bare Cu(111), reaction [C6H6N]* + Ru(dmpd)2 → dmpd* + [C6H6N]Ru(dmpd) (Ru(dmpd)2 = bis(2,4-dimethylpentadienyl)ruthenium) at a full inhibitor layer of aniline (bound by aniline → C6H6N* + ½ H2; 5.4 per nm²), less one molecule per cell,, 1.48 nm² cell, gas at 10 Pa; transition-state theory on optB88-vdW//r2SCAN+rVV10 (remark: not checked against measurements; a higher saddle may lie on the way; a surface atom is drawn up, over an unknown barrier; no saddle was found; the products lie above the transition state; with estimated vibrations); log10(r_net / s⁻¹) per site at 150 °C, competing reactions neglected -35.3; log10(r_net / s⁻¹) per site at 250 °C, competing reactions neglected -28.2; log10(r_net / s⁻¹) per site at 350 °C, competing reactions neglected -23.4
non-crystalline HfO2 with 6.7 surface OH groups per square nanometer, reaction O-H* + HfCl4 → O-HfCl3* + HCl at a full inhibitor layer of butyltrihydroxysilane (bound by Si(nBu)(OH)3 + OH* → SiC4H11O3* + H2O; 4.2 per nm²), less one molecule per cell,, at a gas pressure of 10 Pa, in a 1.19 nm² simulation cell; transition-state theory on HSE06-D3(BJ)//r2SCAN+rVV10 (remark: not checked against measurements; from a constrained structure, not a true saddle; one patch of a glass that a learned potential made; the reference layer relaxed to a lower form; the separated products may be too high; with estimated vibrations); log10(r_net / s⁻¹) per site at 150 °C, competing reactions neglected -1.8; log10(r_net / s⁻¹) per site at 250 °C, competing reactions neglected 0.9; log10(r_net / s⁻¹) per site at 350 °C, competing reactions neglected 2.6
methylated amorphous SiO2 (a model of SiOCH), with 2.8 Si-CH3 and 1.4 OH per nm², carrying the product of Mo(CO)6 → Mo(CO)5* + CO, reaction Mo(CO)5* + H2 → Mo(CO)5(H2) (which leaves the surface), 1.45 nm² cell, gas at 10 Pa; transition-state theory on ωB97M-V//r2SCAN+rVV10 (remark: not checked against measurements; one patch of a glass that a learned potential made; the slab may have a lower form); log10(r_net / s⁻¹) per site at 150 °C, competing reactions neglected -1.1; log10(r_net / s⁻¹) per site at 250 °C, competing reactions neglected -0.1; log10(r_net / s⁻¹) per site at 350 °C, competing reactions neglected 0.6; log10(r_net / s⁻¹) per site at 450 °C, competing reactions neglected 1.2
Ru(0001) (clean surface), reaction Ru(acac)3 → C15H20O6Ru* + H* (by C-H scission; Ru(acac)3 = tris(acetylacetonato)ruthenium), at a gas pressure of 10 Pa, in a 1.57 nm² simulation cell; transition-state theory on rev-vdW-DF2//r2SCAN+rVV10 (remark: this method missed its lab check on sticking probabilities; assumes that the H is carried off; crowded by its periodic images; the adsorbed molecule has a nearly broken bond); log10(r_net / s⁻¹) per site at 150 °C, competing reactions neglected 0.3; log10(r_net / s⁻¹) per site at 250 °C, competing reactions neglected 2.6; log10(r_net / s⁻¹) per site at 350 °C, competing reactions neglected 3.8; log10(r_net / s⁻¹) per site at 450 °C, competing reactions neglected 4.0
W(110) (clean surface), reaction LaCp3 → C15H14La* + H* (by C-H scission; LaCp3 = tris(cyclopentadienyl)lanthanum) at a full inhibitor layer of butanethiol (bound by BuSH → C4H9S* + ½ H2; 6.1 per nm²), less one molecule per cell,, at a gas pressure of 10 Pa, in a 1.48 nm² simulation cell; transition-state theory on optB88-vdW//r2SCAN+rVV10 (remark: not checked against measurements; from a constrained structure, not a true saddle; the final products' energy is unknown; the inhibitors move aside, over an unknown barrier; the reference layer relaxed to a lower form; the top may be a constrained point on the way into the layer; with estimated vibrations); log10(r_net / s⁻¹) per site at 150 °C, competing reactions neglected -40.2; log10(r_net / s⁻¹) per site at 250 °C, competing reactions neglected -33.0; log10(r_net / s⁻¹) per site at 350 °C, competing reactions neglected -28.1
bare TiN(100), reaction Ru(cymene)(chd) → Ru(chd)* + cymene* (Ru(cymene)(chd) = (1,3-cyclohexadiene)(p-cymene)ruthenium) at a full inhibitor layer of bis(dimethylamino)dimethylsilane (bound by SiMe2(NMe2)2 → SiC4H12N* + C2H6N*; 1.1 per nm²), 1.78 nm² cell, gas at 10 Pa; transition-state theory on r2SCAN+rVV10 (remark: not checked against measurements; from a constrained structure, not a true saddle; its electronic state is in doubt; the final products' energy is unknown; with estimated vibrations); log10(r_net / s⁻¹) per site at 150 °C, competing reactions neglected -52.6; log10(r_net / s⁻¹) per site at 250 °C, competing reactions neglected -43.1; log10(r_net / s⁻¹) per site at 350 °C, competing reactions neglected -36.5
molybdenum (110) surface with an ordered (2×1) oxygen adlayer in three-fold hollows at half-monolayer coverage, reaction C4H9S* → C4H8 + S* + H* at a full inhibitor layer of butanethiol (bound by BuSH → C4H9S* + ½ H2; 5.0 per nm²), 1.82 nm² surface unit cell; transition-state theory on rev-vdW-DF2//r2SCAN+rVV10 (remark: r2SCAN+rVV10 missed its lab check on layers' densities and losses; the loss may only thin the layer; with estimated vibrations); log10(r_net / s⁻¹) per site at 150 °C, competing reactions neglected -1.8; log10(r_net / s⁻¹) per site at 250 °C, competing reactions neglected 1.1; log10(r_net / s⁻¹) per site at 350 °C, competing reactions neglected 3.0; log10(r_net / s⁻¹) per site at 450 °C, competing reactions neglected 4.4